{"formula": "BaCa2ZnO4", "sg": "Cmcm", "xc": "r2SCAN", "r2SCAN gap without SOC [eV]": 3.73}
{"formula": "ScTaNbO6", "sg": "P42nm", "xc": "r2SCAN", "electron eff. mass (ab plane) [m_e]": 3.2, "c-axis electron effective mass [m_e]": 1.4}
{"formula": "Ti-Nb-Co compound Ti5NbCo6", "sg": "#71", "xc": "r2SCAN", "Curie point [K]": 546, "mean-field transition temperature TMF [K]": 674, "Weiss constant θ [K]": 663, "magnon bandwidth [meV]": 543}
{"formula": "Ca(AsF6)2 (calcium hexafluoroarsenate)", "sg": "#122", "xc": "r2SCAN", "mean Bader effective charge QB of Ca [e]": 1.74, "mean Bader effective charge QB of As [e]": 3.27, "mean Bader effective charge QB of F [e]": -0.69}
{"formula": "Ni-Pd-Cu compound Ni2PdCu3", "sg": "#166", "xc": "r2SCAN", "mean atomic volume [Å^3/atom]": 11.8}
{"formula": "NaHS3", "sg": "P21", "xc": "HSE06", "calculated Eg (direct) [eV]": 2.87, "calculated Eg^SOC [eV]": 2.74}
{"formula": "actinium copper rhodium oxide Ac3Cu2RhO9", "sg": "#12", "xc": "HSE06", "calculated Eg (direct) [eV]": 1.15}
{"formula": "cesium platinum oxide CsPtO2", "sg": "#63", "xc": "r2SCAN+rVV10", "shear modulus [GPa]": 12.5, "modulus of elasticity [GPa]": 33.4, "Poisson ratio (ν)": 0.33, "density [g/cc]": 6.28, "bulk modulus B [GPa]": 21.1, "universal elastic anisotropy (AU)": 8.8}
{"formula": "manganese iron antimonide MnFeSb6", "sg": "#12", "xc": "r2SCAN+rVV10", "N(EF) [per eV per atom]": 0.016}
{"formula": "zirconium nickel germanide Zr4NiGe", "sg": "#124", "xc": "r2SCAN", "principal EFG component Vzz at the Zr site [×10²¹ V/m²]": 5.75, "EFG asymmetry parameter η at the Zr site": 0.33, "Zr quadrupolar coupling magnitude [MHz]": 24.5, "max. NQR freq. (Zr) [MHz]": 7.19, "principal EFG component Vzz at the Ni site [×10²¹ V/m²]": 2.27, "EFG asymmetry parameter η at the Ni site": 0.00}
{"formula": "Mn(SCN)2 (manganese thiocyanate)", "sg": "#12", "xc": "r2SCAN", "⟨μ_spin(Mn)⟩ including induced moments [μB]": 4.94}
{"formula": "Ag7SiF12", "sg": "#148", "xc": "r2SCAN", "average atomic basin volume of silver from Bader analysis [Å³]": 18.3, "average atomic basin volume of silicon from Bader analysis [Å³]": 2.3, "average atomic basin volume of fluorine from Bader analysis [Å³]": 13.3}